DFT results

rock salt lead selenide, neutral antisite Se on the Pb sublattice, 32-atom cell by DFT-PBE => mean outward displacement of first-shell atoms from the defect site -0.007 Å, maximum host-atom displacement 0.327 Å
trigonal WSSe (P-3m1), 2D slab, 1 layer by DFT (LDA) (remark: doubtful) => CBM depth below vacuum 4.0 eV
orthorhombic ordered In0.5Ga0.5P0.75As0.25 (Cmm2) by HSE06@PBE => computed band gap 1.1 eV
WSe2, neutral Se vacancy in a sheet, 36-atom cell by DFT-PBE => out-of-plane distance between the outermost atoms 3.543 Å, mean outward displacement of first-shell atoms from the defect site -0.054 Å, maximum host-atom displacement 0.158 Å
trigonal Cd3Hg3S2Se4 (P3m1) by DFT-PBEsol => ΔH_f -0.4 eV/atom
epsilon-FeSi-type nickel monosilicide (001) surface, 4.5 Å film by DFT-PBEsol => work function 4.8 eV; vs experiment: NiSi (Pnma): work function = 4.82 eV
monoclinic InGaAlP3 (010) surface (Cm), 7.9 Å film by HSE06@PBE => computed band gap 2.1 eV
trigonal lithium thiogallate (P-3m1) by DFT-PBEsol => bulk modulus K 64 GPa
Al4P3As (R3m), (11-20) surface, 5.9 Å film by DFT-PBE => surface formation energy 0.9 J m-2
orthorhombic copper germanium selenide (010) surface, 11.9 Å film by r2SCAN+rVV10 (remark: doubtful: it includes the strain energy of another functional's geometry) => surface formation energy 0.4 J m-2
phi-AgIn2 (101) surface (I4/mcm), 6.7 Å film by DFT-r2SCAN => electronic density of states near the Fermi level (within about 0.2 eV) 0.458 states/eV per atom
GaVS4 (Cmcm), (110) surface, 16.9 Å film by DFT-PBEsol => surface formation energy 0.8 J m-2
cubic LiIrGa2 (Fm-3m) by DFT (LDA) => electronic density of states near the Fermi level (within about 0.2 eV) 0.390 states/eV per atom, average v_F 8.128 10⁵ m/s
trigonal K2Sn2CTe (11-20) surface (P3m1), 5.7 Å film by optB86b-vdW => electronic density of states near the Fermi level (within about 0.2 eV) 0.256 states/eV per atom
rhombohedral MgZr (11-20) surface (R-3m), 7.6 Å film by DFT (LDA) => electronic density of states near the Fermi level (within about 0.2 eV) 1.139 states/eV per atom
trigonal ordered Ba0.5Ca0.5Ga2P2 (11-20) surface (P-3m1), 5.9 Å film by MACE-MPA-0 (machine-learned potential) => surface formation energy 0.7 J m-2
tetragonal ordered Hf0.5Zr0.5O2 (100) surface (I-4m2), 8.0 Å film by DFT-PBEsol => E_vac − E_VBM 6.8 eV
In2Ga4SeS5, neutral missing S atom (site 1 of 5) in a sheet, 36-atom cell, from the pure elements by PET-OMat-S (machine-learned potential) => formation energy 2.9 eV
triclinic InSbTe3 (P-1), neutral antisite Sb on the In sublattice, 30-atom cell, from the pure elements by DFT-r2SCAN (remark: doubtful: it includes the strain energy of another functional's geometry) => formation energy 0.7 eV
B1 magnesium oxide (110) surface, 12.0 Å film by PBE0@PBE => computed band gap 4.4 eV; vs experiment: bulk MgO (Fm-3m): band gap = 8.0 eV (probably optical gap)
trigonal TiSn2SSe5 (P3m1), Sb replacing Se (site 5 of 5), 1 in 20 by PBE+D3(BJ) => ΔE_sub 1.4 eV
rhombohedral ordered MnSe0.5Te0.5 (R3m) by DFT-r2SCAN (remark: not the ground state) => largest local spin magnetic moment μ_spin 4.387 Bohr magnetons
orthorhombic ordered Zr0.25Ti0.75O2 (010) surface (Cmmm), 9.8 Å film by DFT-PBE => E_vac − E_VBM 7.0 eV
chalcopyrite silver gallium sulfide (110) surface (I-42d), 10.0 Å film by PBE0@PBE => CBM depth below vacuum 3.6 eV